[HLE17] Ge2Si(100) surface (P2_1), H-terminated 11.7 Å slab: electron affinity = 4.90 eV
[PBEsol+DMFT] orthorhombic YNiO3(100) surface, 11.0-Å-thick slab: largest lasting moment of a d shell in the paramagnet = 0.882 μB, largest instantaneous moment of a d shell = 1.387 μB
[HISS] Cd8Zn6SeS13 (C2): calculated widest gap near the Fermi level = 2.763 eV, calculated gap between filled and empty levels = 2.763 eV
[HSE] Au2SnSb2 (R-3m): density of states within about 0.4 eV of the Fermi level = 0.426 states/eV per atom
[HSE] Li2CuSn2(101) surface (I4_1/amd), 8.6-Å-thick slab: work function = 3.68 eV
[LDA] HfTiMoCo(110) surface (F-43m), 4.4-Å-thick slab: density of states within about 0.2 eV of the Fermi level = 1.193 states/eV per atom
[r2SCAN+rVV10] zinc-blende BP(110) surface (F-43m), 19.2-Å-thick slab: ionization energy = 5.70 eV
[GGA-PBEsol] Pt11In5 (P2/m), neutral Pt vacancy (site 6 of 7), 32-atom cell, Pt-rich: formation energy = 1.14 eV
[LDA] Ti5Mo(110) surface (P-1), 10.5-Å-thick slab: density of states within about 0.2 eV of the Fermi level = 1.553 states/eV per atom
[WC] MoAs2(110) surface (C2/m), 6.1-Å-thick slab: density of states within about 0.2 eV of the Fermi level = 0.719 states/eV per atom
[MACE-MPA-0 (machine-learned potential)] Fe5Sb4 (I4/m), neutral Fe interstitial (Fe_i), 27-atom cell, Fe-rich growth conditions: formation energy = 0.41 eV
[r²SCAN] CoCu3Al4(110) surface (P4/mmm), 8.2-Å-thick slab: magnetic moment = 0.09 μB per atom